First-principles data

the AbC AcB structure of the antiparallel (AP) bilayer with MgBr$_{2}$ above HfSe$_{2}$ (sites lettered from the bottom, anions in capitals, strained to a common lattice) was studied in r2SCAN+rVV10 (remark: not checked against measurements), where its calculated band gap equals 1.0 eV.

Within GGA-PBEsol, perovskite-type BaTiO$_{3}$ co-doped on the Ti sublattice with 1 Zn and 2 Ta per 8 formula units (lowest arrangement found, stress-free, space group Cm) (remark: not checked against measurements) is found to have a calculated band gap of 1.8 eV.